Computed values

* methylated a-SiO2 (SiOCH model) with 2.8 Si-CH3 and 1.4 OH per nm², reaction aniline → NHPh* + H* (by N-H scission, opening one of the surface's Si-O bonds), 1.45 nm² cell: ωB97M-V//r2SCAN+rVV10 (remark: r2SCAN+rVV10 missed its lab check on barriers; one patch of a glass that a learned potential made; the slab may have a lower form) surface reaction barrier starting from the adsorbed state 1.52 eV, transition-state energy referenced to the reactants at infinite separation 0.53 eV
* m-hafnium(IV) oxide, tantalum dopant on a hafnium site, in its lowest form at each charge: DFT-HSE06 (remark: the supercell may bias an open shell's anisotropy; not checked against measurements) formation energy change ΔE_form of the defect in charge state 0 for a -1.5% hydrostatic change in cell volume -27 meV, formation energy change ΔE_form of the defect in charge state 0 for a +1.5% hydrostatic change in cell volume 32 meV, strain-induced shift in formation energy under -2% in-plane biaxial strain on (001), charge state q = 0 -105 meV, strain-induced shift in formation energy under +2% in-plane biaxial strain on (001), charge state q = 0 75 meV, formation energy change ΔE_form of the defect in charge state 0 (uniaxial stress ∥ [100], -1% strain) -9 meV, formation energy change ΔE_form of the defect in charge state 0 (uniaxial stress ∥ [100], +1% strain) 7 meV
* Si(110), with one H on each top Si atom, after replacing 4.8 H per nm² by Br, removal of one surface atom as SiBr(g), 1.25 nm² cell: RPBE//r2SCAN+rVV10 (remark: not checked against measurements; an upper bound) E_removal (easiest site found, any ligands from the surface) 4.03 eV
* β-Si3N4(0001) with 6.0 OH/nm² and 6.0 NH/nm², tetrakis(dimethylamido)hafnium adsorbed on a full inhibitor layer of (dimethylamino)trimethylsilane (bound by SiMe3(NMe2) + H* → SiC3H9* + C2H7N; 2.0 per nm²), less one molecule per cell,, 1.50 nm² cell: ωB97M-V//r2SCAN+rVV10 (remark: not checked against measurements; the slab has a lower form) molecular E_ads, negative for exothermic adsorption -1.41 eV
* oxidative attack of aqueous HO2⁻ on the Ge–Si bond of the Ge(GeH3)(SiH3)(OH)–SiH3 cluster model of SiGe, 3 further explicit waters, etchant at 1 mol/L, multistep oxidation: r2SCAN-D4/SMD//B3LYP-D4 (remark: this method missed its lab check) Gibbs free energy change from the separated reactants to the product complex at 25 °C -442.9 kJ mol⁻¹
* gas-phase dipolar dissociation e⁻ + CF3COOH → CF3⁻ + HOCO⁺ + e⁻, parent molecule: trifluoroacetic acid: CCSD(T)//ωB97X-D3(BJ) (remark: not checked against measurements) thermochemical threshold at 0 K 10.13 eV
* wurtzite zinc monoxide, lithium dopant on a zinc site next to a tin dopant on a zinc site, charge +1, atom: Sn with 5 O at 1.97 to 2.15 Å, part of the defect: HSE06 ΔSCF on r2SCAN geometries (remark: such values missed their lab check, which had only other elements) Sn 3d BE shift referenced to the tin-on-zinc defect with charge +2 -1.12 eV
* IrAl (Pm-3m, #221), free-standing wire, 0.59 nm across and running along [100],, 6 atoms per repeat, as Al3Ir3: PBEsol on rescaled r2SCAN geometries (remark: functionals differ widely on its moments; its moments gain little, and may vanish with more k-points) N(E_F) 0.883 states/(eV atom)
* B2H6 adsorbed on Ge(100)-(2×1), with one Cl on each dimer atom, coverage 0.78 per nm², intact: RPBE-D3//r2SCAN+rVV10 (remark: not checked against measurements) adsorption energy (negative if bound) -0.17 eV
* surface step SiI3OC(CH3)(CHC(CH3)(O))* → acac* + SiI3* on the Ni/Si-terminated NiSi(111) surface, acac: acetylacetonate: harmonic transition-state theory on RPBE//rev-vdW-DF2 (remark: a lower, chelated state may have been missed; only an estimate, as no saddle converged) log10 of the rate constant of the forward reaction in s⁻¹ at 200 °C 5.2, log10 of the rate constant of the forward reaction in s⁻¹ at 300 °C 6.5, log10 of the rate constant of the forward reaction in s⁻¹ at 400 °C 7.5
* free pair of neutral manganese and iron atoms, lowest electronic state found: scalar-relativistic r2SCAN highest occupied molecular orbital (HOMO) energy at r = 0.5 Å -4.19 eV, highest occupied molecular orbital (HOMO) energy at r = 0.6 Å -4.44 eV, highest occupied molecular orbital (HOMO) energy at r = 0.7 Å -4.23 eV, highest occupied molecular orbital (HOMO) energy at r = 0.8 Å -3.26 eV, highest occupied molecular orbital (HOMO) energy at r = 0.9 Å -3.42 eV, highest occupied molecular orbital (HOMO) energy at r = 1 Å -3.42 eV
* [BF(OH)3]⁻ + HF → [BF2(OH)2]⁻ + H2O (in water), undissociated molecules at 1 mol/L in pure water, no explicit solvent: r2SCAN-D4/SMD//B3LYP-D4 (remark: ωB97M-V favors borates' fluorination far too much, to judge by measurements; the continuum hydrates HF too weakly) Gibbs free energy of reaction at 25 °C -56.4 kJ mol⁻¹